First-principles data

According to harmonic transition-state theory on RPBE//rev-vdW-DF2, the reaction Ni(cyclo[C(CHCH3)CHCHCHCH])(EtCp)* → Ni(EtCp)* + cyclo[C(CHCH3)CHCHCHCH]* on Al-terminated NiAl(100) has a log10 of the reverse rate coefficient in s⁻¹ per surface site at 300 °C, for unit coverages of the reacting species of -3.9.
At the harmonic transition-state theory on rev-vdW-DF2 level, N2O* → NO* + N* on Rh(111) precovered with 9.9 O/nm² (slab area 1.01 × 10⁻¹⁴ cm² per cell) (remark: this method missed its lab check on clean surfaces' barriers; the layer rearranges into a higher form than its reference, and a lower one may exist; the barrier may be far too high, as the path may not begin at the reactant's lowest pose; the search may have missed a lower arrangement of the layer; the saddle is mainly another motion than the bond's breaking) shows a log10 of the reverse rate coefficient in s⁻¹ per surface site at 300 °C, for unit coverages of the reacting species of 3.3.
At the harmonic transition-state theory on RPBE//rev-vdW-DF2 level, Si(CH3)3(N(C(CH3)(NCH3))(CH3))* → Si(CH3)2(N(C(CH3)(NCH3))(CH3))* + CH3* on Co(0001) shows a log10 of the reverse rate coefficient in s⁻¹ per surface site at 300 °C, for unit coverages of the reacting species of -4.9 and a log10 of the reaction probability per gas-surface collision at 300 °C of -29.4.
At the harmonic transition-state theory on RPBE//rev-vdW-DF2 level, SiHCl3(ads) → SiHCl2(ads) + Cl(ads) on Si-terminated tetragonal MoSi2(112), (CH3)3CN-precovered at 2.4 nm⁻² (slab area 1.65 × 10⁻¹⁴ cm² per cell) (remark: the layer rearranges into a higher form than its reference, and a lower one may exist; the barrier may be too low, as DFT didn't follow the whole path) shows a log10 of the reverse rate coefficient in s⁻¹ per surface site at 300 °C, for unit coverages of the reacting species of -8.2.
According to harmonic transition-state theory on optB88-vdW//rev-vdW-DF2, the reaction MoCp2Cl2* + Si* → MoCp2Cl* + SiCl* on Mo(110) (remark: the same calculation in rev-vdW-DF2 missed its lab check on barriers; an adsorbate's ring lies on the surface, and has nearly left its metal; the barrier may be too low, as DFT didn't follow the whole path; the barrier may be far too high, as the path may not begin at the reactant's lowest pose) has a log10 of the reverse rate coefficient in s⁻¹ per surface site at 300 °C, for unit coverages of the reacting species of -18.5.
At the harmonic transition-state theory on RPBE//rev-vdW-DF2 level, the surface reaction SiHCl3(ads) → SiHCl2(ads) + Cl(ads) on Co/Si-terminated CoSi(100) initially covered with CO at 3.4 per nm² (slab area 1.17 × 10⁻¹⁴ cm² per cell) (remark: only an estimate, as no saddle converged) shows a log10 of the reverse rate coefficient in s⁻¹ per surface site at 300 °C, for unit coverages of the reacting species of 7.8 and a log10 of the reactive uptake coefficient at 300 °C, excluding site blocking by the layer of -4.9.
According to harmonic transition-state theory on rev-vdW-DF2, the elementary step SiH3CH3(ads) → SiH2CH3(ads) + H(ads) on CsCl-structured RuSi(110) terminated by both Ru and Si, at a trimethylenemethane precoverage of 2.1 nm⁻² (0.97 nm² cell, tmm: trimethylenemethane) (remark: this method missed its lab check on clean surfaces' barriers) has a log10 of the reverse rate coefficient in s⁻¹ per surface site at 300 °C, for unit coverages of the reacting species of 7.8 and a log10 of the reactive uptake coefficient at 300 °C, excluding site blocking by the layer of 0.0.
At the harmonic transition-state theory on RPBE//rev-vdW-DF2 level, the reaction Cu(dmap)* → Cu(CH3N(CH2)CH2CH(CH3)O)* + H* on Al/Cu-terminated θ-CuAl2(101) (dmap: 1-dimethylamino-2-propoxide) (remark: the surface itself rearranges) shows a log10 of the reverse rate coefficient in s⁻¹ per surface site at 300 °C, for unit coverages of the reacting species of 2.3.
According to harmonic transition-state theory on RPBE//rev-vdW-DF2, Si2Cl6* → SiCl2SiCl3* + Cl* on the Si-terminated Mo5Si3(110) surface has a log10 of the reverse rate coefficient in s⁻¹ per surface site at 300 °C, for unit coverages of the reacting species of 0.4 and a log10 of the reaction probability per gas-surface collision at 300 °C of -14.3.
According to harmonic transition-state theory on RPBE//rev-vdW-DF2, the reaction Ir(EtCp)(chd)* → Ir(EtCp)* + chd* on Ir(100) (chd: 1,3-cyclohexadiene) (remark: a much lower path may exist; DFT didn't follow the whole path) has a log10 of the reverse rate coefficient in s⁻¹ per surface site at 300 °C, for unit coverages of the reacting species of -48.7 and a log10 of the reaction probability per gas-surface collision at 300 °C of -37.7.
At the harmonic transition-state theory on rev-vdW-DF2 level, the elementary step SiFI2* → SiI2* + F* at the Co/Si-terminated (110) surface of CoSi2 (remark: this method missed its lab check on barriers; an adsorbate has partly split) shows a log10 of the reverse rate coefficient in s⁻¹ per surface site at 300 °C, for unit coverages of the reacting species of 7.4.
According to harmonic transition-state theory on r²SCAN+rVV10//rev-vdW-DF2, the surface step SiHN(C(CH3)(NCH(CH3)2))(CH(CH3)2)* → H* + SiN(C(CH3)(NCH(CH3)2))(CH(CH3)2)* on Ni/Si-terminated NiSi (010) (cell setting b < a < c) (remark: the same calculation in rev-vdW-DF2 missed its lab check on barriers; the surface itself rearranges) has a log10 of the reverse rate coefficient in s⁻¹ per surface site at 300 °C, for unit coverages of the reacting species of 2.8.
According to harmonic transition-state theory on rev-vdW-DF2, the reaction Cu(CH3CH(CH2)CH3)* + H* → Cu* + CH3CH(CH3)CH3* on Al/Cu-terminated η2-CuAl(001) (axes b < c < a) (remark: this method missed its lab check on barriers) has a log10 of the reverse rate coefficient in s⁻¹ per surface site at 300 °C, for unit coverages of the reacting species of 4.0.
According to harmonic transition-state theory on optB88-vdW//rev-vdW-DF2, the reaction Mo(HCl)(NH)* → Mo(NH)* + HCl* on Mo/N-terminated β-Mo2N(001) (remark: the same calculation in rev-vdW-DF2 missed its lab check on barriers; the program warned about an electronic state) has a log10 of the reverse rate coefficient in s⁻¹ per surface site at 300 °C, for unit coverages of the reacting species of 10.0.
According to harmonic transition-state theory on rev-vdW-DF2, the elementary step Rh(CH2CHCH2)(CO)2* → Rh(CH2CHCH2)(CO)* + CO* on RhAl(110) (Al/Rh termination) precovered with 4.0 Al(CH3) per nm² (slab area 1.01 × 10⁻¹⁴ cm² per cell) (remark: this method missed its lab check on clean surfaces' barriers) has a log10 of the reverse rate coefficient in s⁻¹ per surface site at 300 °C, for unit coverages of the reacting species of 3.8 and a log10 of the reactive uptake coefficient at 300 °C, excluding site blocking by the layer of 0.0.
According to harmonic transition-state theory on rev-vdW-DF2, the reaction Si3H8* + Cl* → SiH3SiH2SiH2* + HCl* on Ni-terminated δ-Ni2Si(100) (axes b < a < c) precovered with 5.7 Cl per nm² (slab area 1.05 × 10⁻¹⁴ cm² per cell) (remark: this method missed its lab check on clean surfaces' barriers; an adsorbed state may be short-lived; an adsorbate has partly split; the barrier may be too high, as the path starts above the reactants' lowest state; the layer rearranges into a higher form than its reference, and a lower one may exist; close to its periodic image, so may depend on the cell's size) has a log10 of the reverse rate coefficient in s⁻¹ per surface site at 300 °C, for unit coverages of the reacting species of -1.2.
At the harmonic transition-state theory on optB88-vdW//rev-vdW-DF2 level, O2* → 2 O* over dmpd-covered Ru(10-15) at a dmpd density of 1.2 nm⁻² (1.69 nm² cell, dmpd: 2,4-dimethylpentadienyl) (remark: the same calculation in rev-vdW-DF2 missed its lab check on clean surfaces' barriers) shows a log10 of the reverse rate coefficient in s⁻¹ per surface site at 300 °C, for unit coverages of the reacting species of -17.0.
At the harmonic transition-state theory on r²SCAN+rVV10//rev-vdW-DF2 level, the reaction Ti(cyclo[CCHCHCHCH])(CH3)2(Cp)* → Ti(CH3)2(Cp)* + cyclo[CCHCHCHCH]* on Si-terminated TiSi(210) (axes b < c < a) (remark: the same calculation in rev-vdW-DF2 missed its lab check on barriers) shows a log10 of the reverse rate coefficient in s⁻¹ per surface site at 300 °C, for unit coverages of the reacting species of -2.0.
At the harmonic transition-state theory on r²SCAN+rVV10//rev-vdW-DF2 level, the WSi2(112) surface reaction CH3C(CH3)CH3* → CH3C(CH2)CH3* + H* (tetragonal structure, Si-terminated slab, 14.5 at./nm² of preadsorbed Si) (slab area 1.24 × 10⁻¹⁴ cm² per cell) (remark: the same calculation in rev-vdW-DF2 missed its lab check on clean surfaces' barriers; the surface itself rearranges; an adsorbed state may be short-lived; the layer rearranges into a lower form than its reference; the search may have missed a lower arrangement of the layer) shows a log10 of the reverse rate coefficient in s⁻¹ per surface site at 300 °C, for unit coverages of the reacting species of -7.2.
According to harmonic transition-state theory on rev-vdW-DF2, the reaction Al(C2H5)3* + RuCl4* → Al(C2H5)3Cl* + RuCl3* on Al/Ru-terminated RuAl(110) (remark: this method missed its lab check on barriers; a bond is so stretched that an adsorbate may be little more than its pieces; close to its periodic image, so may depend on the cell's size; the path's real top is probably higher; only an estimate, as no saddle converged; further bonds break past the saddle) has a log10 of the reverse rate coefficient in s⁻¹ per surface site at 300 °C, for unit coverages of the reacting species of 5.4.
At the harmonic transition-state theory on RPBE//rev-vdW-DF2 level, the reaction Ni(EtCp)2* + O* → Ni(cyclo[C(CHCH3)CHCHCHCH])(EtCp)* + OH* on Ni(111) (remark: an adsorbate's ring lies on the surface, and has nearly left its metal; the barrier may be too low, as DFT didn't follow the whole path) shows a log10 of the reverse rate coefficient in s⁻¹ per surface site at 300 °C, for unit coverages of the reacting species of 5.4.
According to harmonic transition-state theory on RPBE//rev-vdW-DF2, the reaction NH* + O* → OH* + N* on Sc/Si-terminated ScSi(010) (axes c < a < b) has a log10 of the reverse rate coefficient in s⁻¹ per surface site at 300 °C, for unit coverages of the reacting species of 12.2.
At the harmonic transition-state theory on optB88-vdW//rev-vdW-DF2 level, the splitting of H2* into 2 H* on Al-terminated Al3Ta(110) with Ta precoverage of 15.8 per nm² (slab area 1.4 × 10⁻¹⁴ cm² per cell) (remark: the same calculation in rev-vdW-DF2 missed its lab check on clean surfaces' barriers) shows a log10 of the reverse rate coefficient in s⁻¹ per surface site at 300 °C, for unit coverages of the reacting species of -2.8 and a log10 of the reaction probability per gas-surface collision at 300 °C of 0.0.
At the harmonic transition-state theory on r²SCAN+rVV10//rev-vdW-DF2 level, the reaction W(Cp)* + O* → W(cyclo[CCHCHCHCH])* + OH* on W(110) (remark: the same calculation in rev-vdW-DF2 missed its lab check on barriers; an adsorbate's ring lies on the surface, and has nearly left its metal) shows a log10 of the reverse rate coefficient in s⁻¹ per surface site at 300 °C, for unit coverages of the reacting species of 8.0.